Simulation summary

The band of the torsion of OH bonded to Hf (one mode per cell) at the reacting site before the step Hf-O-H* + ZrCl4 → Hf-O-ZrCl3* + HCl (earlier: HfCl4 binds at O-H and loses Cl as HCl, then H2O replaces the grafted group's Cl with OH, releasing HCl (three times)) on hydroxylated α-cristobalite SiO2(101) (single silanols, 4.9 OH/nm²) (cell area 1.6 nm²) was studied in PBEsol (remark: such values missed their lab check in r2SCAN+rVV10; less sure, as it couples to atoms that were held), where its harmonic normal-mode frequency equals 419 cm⁻¹.
Within rev-vdW-DF2, the band of the Mo-N stretch of NH2 bonded to Mo (one mode per cell) at the reacting site after the step N-MoF5* + NH3 → N-MoF4(NH2)* + HF (earlier: MoF6 binds at N-H and loses F as HF; one surface proton had also moved) on β-phase Si3N4 (0001) surface with areal densities of 6.0 NH2/nm² and 6.0 NH/nm² (cell area 1.5 nm²) (remark: such values missed their lab check in r2SCAN+rVV10; the product may have lower forms; less sure, as it couples to atoms that were held) is found to have a harmonic normal-mode frequency of 669 cm⁻¹.
The band of the bend of SiH bonded to Ge and two Si (2 modes per cell) at the reacting site before the step H* + H* → H2(g) (at the two atoms of one dimer (Si-H and Ge-H)) on otherwise uncovered (001) face of silicon in its 2×1 reconstruction (cell area 2.4 nm²) was studied in r2SCAN+rVV10, where its intensity-weighted average harmonic wavenumber equals 623 cm⁻¹ and its harmonic frequency of the deuterated isotopologue (D replacing H) equals 458 cm⁻¹.
A silicon dopant on a hafnium site paired with the hafnium vacancy in monoclinic HfO2 (P2_1/c) (charge -4, C1 symmetry, local vibrational mode: the 3rd highest of 3, mainly a stretch of O-Si) was studied in HSE06 at r2SCAN's lattice (remark: its lab check passed, but had no case like this; may lie within the host's longitudinal optical band), where its mode frequency (harmonic) equals 871 cm⁻¹.
An oxygen self-interstitial in α-Al2O3 (R-3c) (charge -2, C2 symmetry, local vibrational mode: the highest of 2) was studied in RPBE at r2SCAN's lattice (remark: its lab check passed, but had no case like this), where its harmonic vibrational frequency (80-site supercell, single k-point) equals 961 cm⁻¹.
The band of the wag of NH2 bonded to two Mo (one mode per cell) at the reacting site after the step NH3 → NH2* + H* (NH3 dissociates at a bond to H) on bare Mo(110) (1.1 nm² cell) was studied in rev-vdW-DF2 (remark: such values missed their lab check in r2SCAN+rVV10; the product may have lower forms), where its harmonic normal-mode frequency equals 693 cm⁻¹.